{"formula": "RhCoCuNi", "sg": "Pmm2", "case": "ordered Pmm2 structure with 100% unlike-atom pairs", "xc": "SevenNet-0 (machine-learned potential)", "energy relative to the Pmm2 order with 50% unlike pairs [meV/atom]": -14.91}